Simulation summary

Calculations on a copper indium diselenide (101)/cadmium tin phosphide (101) junction, fit 2 with r2SCAN+rVV10 with HSE06 band edges (remark: this method missed its lab check) yield a ΔE_v (CuInSe2 relative to CdSnP2) of -0.28 eV and a ΔE_c (CuInSe2 relative to CdSnP2) of -0.74 eV.